Calculated properties

crystal	symmetry	method	remark	E_f [eV per atom]
ScLaNi4	F-43m	HSE06	doubtful: it includes the strain energy of another functional's geometry	-0.29